{"formula": "tetragonal CaPtN", "sg": "No. 131", "xc": "hybrid DFT (HSE06)", "density of states within about 0.4 eV of the Fermi energy [states/eV per atom]": 0.240}
{"formula": "Ta2AlC MAX phase", "sg": "P63/mmc", "case": "Fe substituting for Al, 1 in 8", "xc": "MS1", "density of states within about 0.4 eV of the Fermi energy [states/eV per atom]": 0.340, "spin polarization near the Fermi level [%]": -0.94, "largest on-site spin moment [Bohr magnetons]": 2.844}
{"formula": "Sc2C", "sg": "P-3m1", "case": "Ag substituting for Sc, 12.5% Ag", "xc": "hybrid DFT (HSE06)", "density of states within about 0.4 eV of the Fermi energy [states/eV per atom]": 0.245}
{"formula": "H-phase Ti₂AlC", "case": "Sn-on-Al substitution (Sn(Al)), 5.56% Sn", "xc": "hybrid DFT (HSE06)", "density of states within about 0.4 eV of the Fermi energy [states/eV per atom]": 0.274}
{"formula": "tetragonal Pt₉CuZn₂", "sg": "No. 123", "case": "Au-on-Zn substitution (Au(Zn)), 12.5% Au", "xc": "DFT (r2SCAN)", "density of states within about 0.4 eV of the Fermi energy [states/eV per atom]": 0.751}
{"formula": "La2AuAl7", "sg": "P4mm", "case": "neutral Au vacancy, 40-atom cell", "xc": "MS-PBEl", "density of states within about 0.4 eV of the Fermi energy [states/eV per atom]": 0.356}
{"formula": "trigonal CuGaTe₂", "sg": "No. 156", "case": "I-on-Te substitution (I(Te)) (next to 3 Cu and 1 Ga), 1 in 18", "xc": "hybrid DFT (HSE06)", "remark": "doubtful: the average over energy may be far from the value at the Fermi level itself, and can even change the other way", "density of states within about 0.4 eV of the Fermi energy [states/eV per atom]": 0.118}
{"formula": "tetragonal Y₂RhAl₈", "sg": "No. 123", "case": "Zn-on-Al substitution (Zn(Al)) (site 3 of 3), 3.12% Zn", "xc": "r2SCAN+D3(BJ)-ATM", "density of states within about 0.4 eV of the Fermi energy [states/eV per atom]": 0.273}
{"formula": "PtPd14Bi", "sg": "Amm2", "case": "neutral Pd vacancy (site 5 of 7), 32-atom cell", "xc": "DFT (r2SCAN)", "density of states within about 0.4 eV of the Fermi energy [states/eV per atom]": 1.412}
{"formula": "TaRhCu4", "sg": "F-43m", "xc": "DFT (PBEsol)", "density of states within about 0.4 eV of the Fermi energy [states/eV per atom]": 0.416}
{"formula": "tetragonal Ba₅Ge₂Bi", "sg": "No. 140", "case": "neutral vacant Ba site (Va(Ba)) (8-fold site), 32-atom cell", "xc": "DFT (PBEsol)", "density of states within about 0.4 eV of the Fermi energy [states/eV per atom]": 0.544}
{"formula": "trigonal BaYPt₂P₂", "sg": "No. 164", "case": "neutral vacant Y site (Va(Y)), 24-atom cell", "xc": "DFT (PBEsol)", "density of states within about 0.4 eV of the Fermi energy [states/eV per atom]": 0.543}
{"formula": "TaIr2RuSi2", "sg": "I4mm", "xc": "hybrid DFT (HSE06)", "remark": "doubtful: the average over energy may be far from the value at the Fermi level itself, and can even change the other way", "density of states within about 0.4 eV of the Fermi energy [states/eV per atom]": 0.171}
{"formula": "tetragonal Ru₄Ir₄Co", "sg": "No. 139", "case": "neutral vacant Ru site (Va(Ru)), 27-atom cell", "xc": "DFT (r2SCAN)", "density of states within about 0.4 eV of the Fermi energy [states/eV per atom]": 0.987, "spin polarization near the Fermi level [%]": -5.23, "total magnetic moment per cell [Bohr magnetons]": 4.083, "largest on-site spin moment [Bohr magnetons]": 1.769}
{"formula": "hexagonal Cu₃Sn", "sg": "No. 194", "case": "Ge-on-Sn substitution (Ge(Sn)), 1 in 6", "xc": "hybrid DFT (HSE06)", "density of states within about 0.4 eV of the Fermi energy [states/eV per atom]": 0.231}
{"formula": "antiperovskite MgCo₃C", "case": "Li-on-Mg substitution (Li(Mg)), 1 in 8", "xc": "DFT (PBEsol)", "density of states within about 0.4 eV of the Fermi energy [states/eV per atom]": 0.959, "spin polarization near the Fermi level [%]": -29.51, "largest on-site spin moment [Bohr magnetons]": 0.430}